DFT results

* InSbSe₃ (space group R3m), under 8 GPa pressure: DFT (PBEsol) volume 21.9 Å³/atom